With r2SCAN, we obtain for a pair made of substitutional sulfur and substitutional aluminum (S_Ge–Al_Ge) in Ge (N↑ − N↓ equivalent to 1 μB at q = 0 and 0 μB at q = -1) (remark: it has rearranged away from the named sites; one charge would lose its carrier to a band; depends on the cell's size) a total mass-weighted distortion ΔQ (0/-1) of 7.84 amu^½ Å and a largest atomic displacement between the 0 and -1 charge states of 1.05 Å. Calculations on a pair made of a carbon-for-oxygen substitution and an arsenic-for-silicon substitution (C_O–As_Si) in alpha-quartz SiO₂ (P3₂21, No. 154) (N↑ − N↓ equivalent to 1 μB at q = 0 and 0 μB at q = -1) with r2SCAN (remark: it has rearranged away from the named sites) yield a total mass-weighted distortion ΔQ (0/-1) of 2.41 amu^½ Å and a largest atomic displacement between the 0 and -1 charge states of 0.17 Å. Calculations on a selenium-for-oxygen substitution (Se_O) in monoclinic Ga₂O₃ (on O bonded to 3 Ga at 1.91 Å on average, magnetization 0 μB per cell at charge +2 and 1 μB per cell at charge +1) with r2SCAN (remark: one charge is never the lowest (negative U)) yield a total mass-weighted distortion ΔQ (+2/+1) of 4.94 amu^½ Å and a largest atomic displacement between the +2 and +1 charge states of 0.66 Å. Calculations on a pair made of a hydrogen interstitial and a carbon-for-oxygen substitution (Hᵢ–C_O) in ordered Hf₀.₅Zr₀.₅O₂ (Pc, No. 7) (O site, CN = 1 Hf + 2 Zr, ⟨d⟩ = 2.11 Å, M = 0 μB (q = +3) and 1 μB (q = +2), metastable geometry for q = +2) with DD-r²SCAN (remark: it has rearranged away from the named sites; one charge is never the lowest (negative U)) yield a total mass-weighted distortion ΔQ (+3/+2) of 4.11 amu^½ Å and a largest atomic displacement between the +3 and +2 charge states of 0.45 Å. Calculations on N on O's site in monoclinic ZrO2 (P21/c) (on the O site with 3 Zr neighbours at a mean 2.09 Å, net spin 0 μB at charge +1 and 1 μB at charge 0) with HSE06 (remark: one charge is never the lowest (negative U)) yield a total mass-weighted distortion ΔQ (+1/0) of 5.49 amu^½ Å and a largest atomic displacement between the +1 and 0 charge states of 0.88 Å. Calculations on a pair made of substitutional zinc and substitutional sulfur (Zn_Si–S_Si) in Si (N↑ − N↓ equivalent to 1 μB at q = +1 and 0 μB at q = 0) with HSE06 yield a total mass-weighted distortion ΔQ (+1/0) of 1.30 amu^½ Å and a largest atomic displacement between the +1 and 0 charge states of 0.08 Å. Calculations on a pair made of a missing germanium atom and a phosphorus-for-germanium substitution (v_Ge–P_Ge) in zincblende Si₀.₅Ge₀.₅ (F4̄3m, No. 216) (ordered-alloy cell, spin magnetization 0 μB with defect charge +1 and 1 μB with defect charge 0, defect charge 0 taken in a metastable atomic arrangement) with HSE06 (remark: the same atoms are lower as another defect) yield a total mass-weighted distortion ΔQ (+1/0) of 4.09 amu^½ Å and a largest atomic displacement between the +1 and 0 charge states of 0.30 Å. Calculations on a C vacancy near the interface of SiO₂ on the polar faces of 4H-SiC (model 3) (0.7 Å from interface 2 toward the 4H-SiC bulk, C face (0001̄) of 4H-SiC in contact with SiO₂, Si-coordinated site, CN = 4) with HSE06 (remark: one site in one model; one charge is only metastable; the defect moves or rebonds away from this site; includes a wider rearrangement of the stack; this method missed its lab check; includes rebonding) yield a mass-weighted distortion ΔQ (+1/0) of 18.4 amu^½ Å. Calculations on Be on Si's site next to Cl on C's site in 4H-SiC (P63mc) (on the hexagonal site of C and the quasi-cubic site of Si, net spin 1 μB at charge 0 and 0 μB at charge -1) with HSE06 (remark: depends on the cell's size) yield a total mass-weighted distortion ΔQ (0/-1) of 1.02 amu^½ Å and a largest atomic displacement between the 0 and -1 charge states of 0.14 Å. With DD-r²SCAN, we obtain for Cl on Se's site in 2H-WSe2 (P63/mmc) (net spin 0 μB at charge +1 and 1 μB at charge 0) a total mass-weighted distortion ΔQ (+1/0) of 2.57 amu^½ Å and a largest atomic displacement between the +1 and 0 charge states of 0.24 Å. With HSE06, we obtain for a pair made of a missing nitrogen atom and an arsenic-for-nitrogen substitution (v_N–As_N) in GaN (M_tot = 0 μ_B at q = +3, M_tot = 1 μ_B at q = +2, metastable state at q = +2) (remark: one charge is never the lowest (negative U)) a total mass-weighted distortion ΔQ (+3/+2) of 4.20 amu^½ Å and a largest atomic displacement between the +3 and +2 charge states of 0.29 Å. With HSE06, we obtain for a tungsten interstitial (Wᵢ) in corundum (Al₂O₃) (N↑ − N↓ equivalent to 0 μB at q = +4 and 1 μB at q = +3) (remark: the same atoms are lower as another defect; one charge is never the lowest (negative U); the spin is unsure; it has rearranged away from the named sites) a total mass-weighted distortion ΔQ (+4/+3) of 1.83 amu^½ Å and a largest atomic displacement between the +4 and +3 charge states of 0.15 Å. Calculations on a pair made of a hydrogen interstitial and a missing zinc atom (Hᵢ–v_Zn) in ZnO (N↑ − N↓ equivalent to 1 μB at q = 0 and 0 μB at q = -1) with HSE06 yield a total mass-weighted distortion ΔQ (0/-1) of 2.66 amu^½ Å and a largest atomic displacement between the 0 and -1 charge states of 0.17 Å. Calculations on N on O's site in anatase TiO2 (I41/amd) (net spin 1 μB at charge 0 and 0 μB at charge -1) with HISS (remark: one charge is never the lowest (negative U)) yield a total mass-weighted distortion ΔQ (0/-1) of 1.71 amu^½ Å and a largest atomic displacement between the 0 and -1 charge states of 0.13 Å. With HISS, we obtain for a nickel interstitial (Niᵢ) in baddeleyite-type HfO₂ (N↑ − N↓ equivalent to 1 μB at q = +1 and 0 μB at q = 0) a total mass-weighted distortion ΔQ (+1/0) of 10.25 amu^½ Å and a largest atomic displacement between the +1 and 0 charge states of 1.21 Å. Calculations on W on C's site in C (Fd-3m) (net spin 0 μB at charge +2 and 1 μB at charge +1) with DD-r²SCAN yield a total mass-weighted distortion ΔQ (+2/+1) of 7.16 amu^½ Å and a largest atomic displacement between the +2 and +1 charge states of 0.50 Å. With HSE06, we obtain for Si_Hf near the a-HfO₂/a-In₃GaZn₂O₈ interface (8-coordinated site (all O) in amorphous HfO₂, 2.5 Å away from interface 1) (remark: one site in one model; a metastable level; the glass itself may hold the carrier; involves a charge at which the stack's own anions bond to each other; not converged with the cell's size; this method missed its lab check; includes rebonding) a mass-weighted distortion ΔQ (+4/+3) of 6.2 amu^½ Å. Calculations on a nitrogen antisite on the boron site (N_B) in c-BN (N↑ − N↓ equivalent to 1 μB at q = +1 and 0 μB at q = 0) with HISS yield a total mass-weighted distortion ΔQ (+1/0) of 0.98 amu^½ Å and a largest atomic displacement between the +1 and 0 charge states of 0.23 Å. Calculations on Cr on Zn's site in zinc-blende ZnS (F-43m) (net spin 3 μB at charge +1 and 4 μB at charge 0) with r2SCAN yield a total mass-weighted distortion ΔQ (+1/0) of 2.44 amu^½ Å and a largest atomic displacement between the +1 and 0 charge states of 0.17 Å. Calculations on a bismuth-for-silicon substitution (Bi_Si) in sinoite (Si₂N₂O) (N↑ − N↓ equivalent to 0 μB at q = -1 and 1 μB at q = -2) with HISS (remark: it has rearranged away from the named sites; one charge is never the lowest (negative U)) yield a total mass-weighted distortion ΔQ (-1/-2) of 6.41 amu^½ Å and a largest atomic displacement between the -1 and -2 charge states of 0.40 Å. With r2SCAN, we obtain for a tantalum-for-indium substitution (Ta_In) in InP (N↑ − N↓ equivalent to 0 μB at q = +2 and 1 μB at q = +1) a total mass-weighted distortion ΔQ (+2/+1) of 1.45 amu^½ Å and a largest atomic displacement between the +2 and +1 charge states of 0.04 Å. Calculations on In on Sn's site in rutile SnO2 (P42/mnm) (net spin 2 μB at charge +1 and 1 μB at charge 0) with HISS yield a total mass-weighted distortion ΔQ (+1/0) of 3.61 amu^½ Å and a largest atomic displacement between the +1 and 0 charge states of 0.19 Å. With HSE06, we obtain for interstitial O near the interface of amorphous ZrO2 on amorphous Al2O3 (2.6 Å into the amorphous Al2O3 from interface 2, bonded to 2 Al + 1 O at charge +2, bonded to 3 Al at charge -2) (remark: one site in one model; a metastable level; this method missed its lab check; includes rebonding) a mass-weighted distortion ΔQ (+2/+1) of 9.4 amu^½ Å. Calculations on an antimony-for-gallium substitution (Sb_Ga) in GaP (N↑ − N↓ equivalent to 0 μB at q = 0 and 1 μB at q = -1) with HISS yield a total mass-weighted distortion ΔQ (0/-1) of 4.98 amu^½ Å and a largest atomic displacement between the 0 and -1 charge states of 0.41 Å.